Simulation summary

Q: What does transition-state theory on HSE06-D3(BJ)//r2SCAN+rVV10 give for the reaction BH3(g) → BH2* + H* (dissociative adsorption; BH2 goes to the Ge atom and H to the Sn atom) at neighbouring atoms of two dimers in one row (bare Ge and bare Sn) on clean (001) surface of germanium with 2×1 periodicity (2.56 nm² cell) (remark: r2SCAN+rVV10 missed its lab check on barriers)?
A: The log10 of the rate constant of crossing the barrier in s⁻¹ (from the adsorbed state, 300 °C) is 5.3, the log10 of the rate constant of crossing the barrier in s⁻¹ (from the adsorbed state, 400 °C) is 6.5 and the log10 of the rate constant of crossing the barrier in s⁻¹ (from the adsorbed state, 500 °C) is 7.4.

Q: What does HSE give for Be at the Ga position complexed with Fe at the Ga position in GaN (in its lowest form at each charge) (remark: not checked against measurements)?
A: The lowest principal value of the elastic dipole (positive if it expands the crystal) (charge +1, Fermi level at the valence band top) is -10.0 eV, the middle principal value of the elastic dipole (positive if it expands the crystal) (charge +1, Fermi level at the valence band top) is -6.0 eV and the highest principal value of the elastic dipole (positive if it expands the crystal) (charge +1, Fermi level at the valence band top) is -3.0 eV.

Q: What does transition-state theory on RPBE//r2SCAN+rVV10 give for the etch step (*Ge)2(*GeH)Ge(OCH3) + HF(g) → (*Ge)2GeF(OCH3) + *GeH2 (HF breaking the Ge-Ge dimer bond) on hydrogen-passivated Ge(100)-2×1 surface with one hydrogen atom on each dimer atom (1.28 nm² cell) (remark: r2SCAN+rVV10 missed its lab check on barriers)?
A: The log10 of the rate of crossing the barrier in s⁻¹ (from the gas at 1 Torr, per free site, 25 °C) is -16.3, the log10 of the rate of crossing the barrier in s⁻¹ (from the gas at 1 Torr, per free site, 250 °C) is -7.9, the log10 of the rate of crossing the barrier in s⁻¹ (from the gas at 1 Torr, per free site, 600 °C) is -3.3, the log10 of the rate constant of crossing the barrier in s⁻¹ (from the adsorbed state, 25 °C) is -10.7 and the log10 of the rate constant of crossing the barrier in s⁻¹ (from the adsorbed state, 250 °C) is -0.5.

Q: What does HSE06 ΔSCF on r2SCAN geometries give for an O atom (neighbours Ga at 1.86 Å (which has 5 O), Zn at 1.96 Å (4 O), Ga at 1.98 Å (5 O), Ga at 2.22 Å (4 O); 2.44 Å from the defect) at interstitial H (charge -1; as H on metal; nearest metals Ga at 1.6 Å, Zn at 2.4 Å, Ga at 2.8 Å, Zn at 2.9 Å and Ga at 3.0 Å) in amorphous oxide with a metal composition of In:Ga:Zn = 1:4:1 (remark: not checked against measurements; a learned potential made the glass; usually not the lowest form at this charge; without the cell's charged background, about 0.2 eV higher per unit of positive charge)?
A: The core-level O 1s binding-energy shift (relative to its element's mean in the defect-free film) is 0.02 eV.

Q: What does r²SCAN give for Si on Al's site next to a vacancy of Al in rhombohedral LaAlO3 [R-3c] (charge -2, C1 symmetry, local vibrational mode: the only one) (remark: its lab check passed, but had no case like this; may lie within the host's longitudinal optical band)?
A: The harmonic wavenumber is 797 cm-1 and the harmonic wavenumber (³⁰Si in place of ²⁸Si at the defect's Si) is 794 cm-1.

Q: What does GGA-PBEsol give for N diffusion along the Σ19 (116)[1-10] symmetric tilt grain boundary in bcc Mo (remark: the same calculation in r2SCAN missed its lab check)?
A: The activation energy including any defect formation (along [1-10]) is 0.83 eV, the activation energy including any defect formation (along [33-1]) is 2.65 eV, the activation energy in the easiest direction minus the bulk's is 0.03 eV and the activation energy in the easiest direction minus the bulk's, plus the segregation energy is -2.08 eV.

Q: What does rev-vdW-DF2 on r2SCAN+rVV10 geometries give for a single Cl atom interacting with a perfect free-standing graphene monolayer (at the transition state for passing through) (remark: bonds of the sheet break open)?
A: The net spin moment is 1 μB.

Task: estimate the r2SCAN+rVV10 result for SiH2(NHtBu)2 adsorbed on fluorinated rutile SnO2(110), with 4.7 terminal F and 4.7 bridging F per nm² (coverage 0.58 per nm², intact) (remark: the gap nearly closes, so it's sensitive to the cell and method; at best metastable, as a reacted form is lower in r2SCAN+rVV10).
Answer: nonlocal dispersion term of the adsorption energy -0.52 eV

Q: What does RPBE on r2SCAN geometries give for Au on Si's site in RuSi [Pm-3m] (rich limits set by the pure elements or spontaneous vacancies, ignoring other compounds) (remark: not checked against measurements; may not be converged with the cell's size)?
A: The solution energy (Ru-rich, Au from bulk Au) is 2.16 eV and the solution energy (Si-rich, Au from bulk Au) is 2.63 eV.

Task: estimate the r²SCAN result for an In atom (bonded to 6 O; 3.97 Å from the defect) at interstitial H (charge -1; as a hydroxyl; nearest metals In at 2.5 Å, In at 2.7 Å, In at 2.8 Å, Ga at 2.8 Å and Ga at 2.9 Å) in amorphous oxide with a metal composition of In:Ga:Zn = 10:1:1 (remark: not checked against measurements; a learned potential made the glass; it may ionize in a larger cell; metals trap two of the electrons, and in HSE06 such forms are almost never as stable as charge +1; without the cell's charged background, about 0.2 eV higher per unit of positive charge; with the core hole its sign may differ).
Answer: initial-state In 1s binding-energy shift (relative to its element's mean in the defect-free film) 0.10 eV and initial-state In 1s binding-energy shift (relative to the same atom without the defect) -0.10 eV

Task: estimate the harmonic transition-state theory on rev-vdW-DF2 result for the reaction AlH(CH3)2* → AlH(CH3)* + CH3* on Al-terminated RuAl(100) precovered with 22.3 Ru per nm² (1.07 nm² cell) (remark: this method missed its lab check on clean surfaces' barriers; a bond is so stretched that an adsorbate may be little more than its pieces; the program warned about an electronic state; the surface itself rearranges; the layer rearranges into a lower form than its reference; the layer has a lower arrangement that the search missed; the layer is metastable; further bonds break past the saddle).
Answer: log10 of the backward rate constant in s⁻¹ (300 °C, per site at unit coverages) 7.1

Task: estimate the r²SCAN result for a Zn atom (bonded to 4 O; to 5 O without the defect; 2.31 Å from the defect) at an O vacancy with one H 2.2 Å away (charge -1; as H on metal; the missing O was bonded to 1 In, 1 Ga and 2 Zn; the metals nearest to the vacant site are Ga at 1.7 Å, Zn at 1.8 Å, Zn at 2.3 Å, In at 2.4 Å and Zn at 2.9 Å) in amorphous InGaZnO4 (cooled at 3 K/ps) (remark: not checked against measurements; a learned potential made the glass; metals trap two of the electrons, and in HSE06 such forms are almost never as stable as charge +1; without the cell's charged background, about 0.2 eV higher per unit of positive charge; with the core hole its sign may differ).
Answer: initial-state Zn 1s binding-energy shift (relative to its element's mean in the defect-free film) 0.23 eV and initial-state Zn 1s binding-energy shift (relative to the same atom without the defect) 0.29 eV

Q: What does PBEsol on HSE06 geometries give for Cl at the O position complexed with Zn at the Al position in α-Al₂O₃ [R3̄c, #167] (charge +1, spin 1/2, about C1 symmetry, nucleus: O with 3 Al at 1.87 to 2.03 Å, with the most spin)?
A: The isotropic ¹⁷O hyperfine coupling a is -27.1 MHz, the axial ¹⁷O hyperfine coupling b (A∥ = a + 2b) is -85.6 MHz, the quadrupole coupling eQVzz/h of ¹⁷O is -7.85 MHz and the net spin on the atom (in its Voronoi cell) is 0.552 electrons.

Task: estimate the HSE result for Ge on Si's site in Si2N2O [Cmc21] (net spin 1 μB at charge -1 and 0 μB at charge -2) (remark: one charge is never the lowest (negative U); it has rearranged away from the named sites; the same atoms are lower as another defect; such values missed their lab check).
Answer: relaxation energy (charge -1, from the geometry of charge -2) 2.29 eV and relaxation energy (charge -2, from the geometry of charge -1) 1.99 eV

Task: estimate the G0W0@ωB97X-D3(BJ)//ωB97X-D3(BJ) result for gaseous Al(vinyl)3 (name: trivinylaluminium) (remark: not checked against measurements).
Answer: binding energy of occupied level 8 (counted from the highest, with levels of like energy grouped) 15.8 eV, binding energy of occupied level 9 (counted from the highest, with levels of like energy grouped) 18.7 eV and binding energy of occupied level 10 (counted from the highest, with levels of like energy grouped) 23.9 eV

Q: What does HSE06 on r2SCAN geometries give for MgZnO₂ (Pmc21) with Ga replacing 12.5% of the Mg atoms, i.e. 2.6×10²¹ Ga atoms per cm³ (ordered alloy, periodic array of neutral dopants, at the undoped r2SCAN lattice, no spin-orbit coupling) (remark: not checked against measurements)?
A: The shift of the valence band edge on doping (aligned at the host's cores) is -0.095 eV, the spectral weight kept by the valence band edge is 97 %, the share of the valence band edge on Ga is 0.5 %, the shift of the conduction band edge on doping (aligned at the host's cores) is -0.548 eV, the spectral weight kept by the conduction band edge is 96 % and the share of the conduction band edge on Ga is 6.3 %.